| compound | case | functional | remark | ΔG(separated reactants → reactant complex) at 25 °C [kJ mol⁻¹] | Gibbs free energy change at 25 °C from the separated reactants to transition state 1 (Si-O bond-forming step) [kJ mol⁻¹] | free energy ΔG of the reaction intermediate referenced to infinitely separated reactants (adduct, 25 °C) [kJ mol⁻¹] | G$_{rel}$(TS2) at 25 °C (Si–O bond rupture, isolated reactants = 0) [kJ mol⁻¹] | product-complex free energy at 25 °C, referenced to the free reactants [kJ mol⁻¹] |
|---|---|---|---|---|---|---|---|---|
| the aqueous cleavage of the Si-O bond of Si(CH3)3-OSiH3 (a cluster model of a low-k organosilicate) by NH2OH (by its O) | 3 further explicit waters, etchant at 1 mol/L, associative path | ωB97M-V/SMD//B3LYP-D4 | this method missed its lab check | 29.4 | 88.8 | 83.2 | 109.8 | 46.0 |